Computed values

crystal & space group & system & theory & remark & result \\
\hline
Ni$_2$CuSn$_4$(10$\bar{1}$1) surface & R$\bar{3}$m & film thickness 3.6 Å & LDA & - & computed band-gap energy 0.00 eV \\
In$_3$GaPSb$_3$(010) surface & Cm & film thickness 8.8 Å & HSE & - & computed band-gap energy 1.44 eV \\
Ba2AgSbO6 & I4/m & (100) surface, 5.6 Å film & vdW-DF-cx & - & VBM depth below vacuum 5.12 eV \\
TiRuPtAl & P4mm & - & HSE & - & electronic DOS in a window of about ±0.4 eV centered on the Fermi energy 0.304 states/eV per atom \\
V$_6$WO$_{12}$ & R$\bar{3}$ & neutral W-on-vanadium antisite defect, 38-site supercell & r²SCAN & doubtful: the average over energy may be far from the value at the Fermi level itself, and can even change the other way & electronic DOS in a window of about ±0.4 eV centered on the Fermi energy 0.216 states/eV per atom; DOS spin polarization near E$_F$ 70.09 % \\
Nb4W3Mo4 & - & (110) film, about 9 Å thick (on the ordered crystal's own axes) & GGA-PBEsol & - & E$_{vac}$ − E$_F$ 4.32 eV \\
CoPt$_2$(100) surface & I4/mmm & film thickness 5.4 Å & vdW-DF-cx & - & magnetic moment 0.91 μB per atom \\
Ti$_4$VPd$_3$(110) surface & P4/mmm & film thickness 8.1 Å & HSE & - & E$_{vac}$ − E$_F$ 4.14 eV \\
La$_4$Hf$_2$TiO$_{12}$ & R$\bar{3}$ & - & r²SCAN & - & heat of formation -3.82 eV/atom \\
Ba2Pt5Au5 & Pmmm & Ag substituting for Au (6-fold site), 1 in 10 & PET-OMat-S (machine-learned potential) & - & substitution energy 0.27 eV \\
In3GaSe4 & Pm-3m & - & GGA-PBEsol & - & computed band-gap energy 0.00 eV \\
VPd(110) surface & P4/mmm & film thickness 5.6 Å & HSE & - & E$_{vac}$ − E$_F$ 4.31 eV \\